First-principles data

We ran ωB97X-D3(BJ) on the gas-phase protolysis ReF6 + (CH3)2NNH2 → Re(CH3N(CH3)NH)F5 + HF and found that its r(Re–F) of the reacting bond in the first reactant is 1.82 angstrom, its Re–F Mayer bond order in the first reactant (reacting bond) is 1.07, its Hirshfeld stockholder charge of the first reactant's rhenium atom is 0.92 e, its length of the reacting H–N bond in the second reactant is 1.01 angstrom and its Mayer bond order of the reacting H-N bond in the second reactant is 0.99.